First-principles data

cesium copper carbide CsCuC2 [P4_2/mmc], neutral C vacancy, 32-atom supercell; N12-SX (remark: doubtful: differences from other cells or methods may come from unequal k-meshes, smearings or other settings); maximum local spin moment 0.782 μB